First-principles data

crystal & symmetry & case & theory & remark & Ga 2p core-level shift relative to the perfect crystal [eV] & initial-state Ga 2p binding-energy shift with respect to the pristine crystal [eV] & core-hole screening component of the gallium 2p XPS chemical shift vs. the defect-free crystal [eV] \\
\hline
monoclinic GaInO4Zn & P2/m, No. 10 & Zn_Ga-Ga_Zn complex, Ga and Zn ordered in rows, charge 0, atom: Ga with 5 O at 1.86 to 2.09 Å, part of the defect & r2SCAN ΔSCF & such values missed their lab check, which had only other elements & 0.13 & 0.12 & 0.01 \\